First-principles data

At the r²SCAN level, Zn2Si2Sb3As (C2) shows a highest zone-center phonon frequency of the computed cell of 358.9 cm-1 and a mixing enthalpy with respect to I-42d ZnSiAs2 and I-42d ZnSiSb2 of 16.36 meV/atom.
At the MACE-MPA-0 (machine-learned potential) level, AlPt (Pmma) shows a highest zone-center phonon frequency of the computed cell of 275.6 cm-1.